First-principles data

Task: estimate the DFT-LDA result for rhombohedral Si2GeSn(11-20) (space group #160) (6.2 Å thick hydrogen-passivated film).
Answer: calculated minimum direct band gap 1.405 eV

Q: What does HSE06@PBE give for a sheet of SnMgO2 (space group Aem2) (1 layer)?
A: The calculated bandgap is 2.79 eV.

Task: estimate the revTPSS result for a neutral O vacancy (next to 3 Al and 1 Zn) in CdZnAl4O8 (space group F-43m) (28-atom cell, from the pure elements) (remark: doubtful: it includes the strain energy of another functional's geometry).
Answer: ΔEf 5.77 eV

Task: estimate the PBE+D3(BJ) result for a neutral vacant vanadium site (Va_V) in hexagonal VMoS4 (space group #187) (calculated in a cell of 24 atoms).
Answer: near-Fermi-level density of states (DOS, window half-width ≈ 0.4 eV) 0.297 states/eV per atom, net magnetic moment of the simulation cell (spin only) 0.000 μ_B and maximum atom-resolved spin moment 0.000 μ_B

Task: estimate the DFT (PBE) result for Ta-site Ti (TiTa) in rhombohedral TaZrC2 (space group #166) (1 of 7 replaced).
Answer: near-Fermi-level density of states (DOS, window half-width ≈ 0.4 eV) 0.277 states/eV per atom

Task: estimate the MACE-MPA-0 (machine-learned potential) result for monoclinic Zr4CN3(010) (space group #12) (4.8 Å thick film).
Answer: specific surface energy 2.50 J/m2

Task: estimate the DFT (PBEsol) result for cubic Tl2RbCsCl6 (space group #216).
Answer: cell volume per atom 33.4 Å^3/atom

Q: What does rev-vdW-DF2 give for the (110) surface of zinc-blende GaAs (space group F-43m) (12.1 Å film)?
A: The ionisation energy is 5.05 eV.
Measurements on it find an ionisation energy of 5.4 eV (single crystal, (110) face, cleaved surface, photoelectric yield spectra).

Task: estimate the DFT (PBE) result for a neutral vacant B site (VB) in tetragonal BAs (space group #119) (biaxially strained by -0.8% in the (001) plane, supercell of 32 atoms, boron-rich).
Answer: ΔEf 2.40 eV

Q: What does DFT (PBEsol) give for tetragonal PtBaSi3(100) (space group #107) (4.4 Å thick film)?
A: The near-Fermi-level density of states (DOS, window half-width ≈ 0.2 eV) is 0.552 states/eV per atom.

Q: What does DFT (PBEsol) give for hexagonal MoVN2(11-20) (space group #187) (6.9 Å thick film)?
A: The specific surface energy is 2.76 J/m2.

Task: estimate the DFT (PBE) result for anti-NiAs-type NbN.
Answer: near-Fermi-level density of states (DOS, window half-width ≈ 0.2 eV) 0.202 states/eV per atom and Fermi-surface average of vF 4.674 10⁵ m/s